DFT results

r2SCAN on HSE06 geometries gives N_O in sinoite (Si2N2O) (charge +1, spin 1, about Cs symmetry, nucleus: O with 2 Si at 1.62 to 1.63 Å, 5.18 Å from the atom with the most spin, mean of 2 alike) (remark: HSE06, which gave the structure, may spread the hole too far) an eQV_zz/h at the ¹⁷O nucleus of -5.03 MHz and a site spin magnetisation (Voronoi-cell integration) of 0.005 electrons.

r2SCAN meta-GGA predicts that an O vacancy holding two H (charge +1; as H2; the missing O was bonded to 1 In and 2 Ga; nearest metals Ga at 1.9 Å, Ga at 2.2 Å, In at 2.4 Å, Ga at 3.3 Å and Ga at 3.6 Å) in amorphous In-Ga oxide (In:Ga = 1:5) (remark: not checked against measurements; a learned potential made the glass; this form is never the stable one in HSE06) has an overall ESR hyperfine broadening from In, Ga and H nuclei (standard deviation σ) of 61.8 mT, a standard deviation of the complete electron paramagnetic resonance line shape from hyperfine coupling to all indium, gallium and hydrogen nuclei but the single largest contributor of 31.7 mT and a participation ratio P of the spin distribution (~180-atom cell, whole cell = 1) of 0.045.

RPBE on rescaled r2SCAN geometries gives a free-standing 1.02 nm thick (100) film of Al3Sc (Pm-3m) (5 atomic layers, both faces Al-terminated, with 6 Cl atoms/nm² adsorbed in an ordered layer on the top face) (remark: not checked against measurements) a [E(slab + n Cl) − E(slab) − (n/2) E(Cl2)]/n without ZPE of -2.06 eV.

rev-vdW-DF2//r2SCAN+rVV10 gives the reaction [CH3O3S]* + HfCp(NMe2)3 → NMe2* + [CH3O3S]Hf(C5H5)(NMe2)2* (HfCp(NMe2)3 = (cyclopentadienyl)tris(dimethylamido)hafnium) at a full inhibitor layer of methanesulfonic acid (bound by MeSO3H + OH* → CH3SO3* + H2O; 4.2 per nm²) on amorphous HfO2 surface with an OH density of 6.7 nm⁻² (1.19 nm² cell) (remark: not checked against measurements; in the adsorbed product the ligand only bridges to the surface; one patch of a glass that a learned potential made; other bonds change too) an energy change of reaction from isolated reactants to adsorbed products of -0.03 eV.

HSE06 (partly with r2SCAN force constants) + T-matrix and Boltzmann transport predicts that Sc_Ga in rhombohedral ZnInGaO4 (R3m) (ordered model, neutral, 1e20 defects/cm³, averaged over directions) (remark: the same calculation in r2SCAN missed its lab check; the real, disordered material conducts heat much less well) has a lattice thermal conductivity κL at 200 K of 43.3 W/(m·K), a lattice thermal conductivity κL at 400 K of 17.5 W/(m·K) and a lattice thermal conductivity κL at 600 K of 10.9 W/(m·K).

r2SCAN + Boltzmann transport with electron-phonon scattering predicts that half-Heusler MgCuSb (F-43m) (remark: this method missed its lab check) has a ρph(295 K) of 25.8 μΩ·cm and a carrier mean free path of the electrons at 295 K, as the ρλ product over the electron-phonon resistivity of 23.7 nm.

r2SCAN+rVV10 predicts that a Cl adatom on Cu(100) (remark: not checked against measurements) has an atomic adsorption energy with respect to the isolated atom (negative means binding) of -3.781 eV.

ωB97M-V//ωB97X-D3(BJ) predicts that gaseous Au(OH) (name: hydroxogold) has a ground state multiplicity M of 1.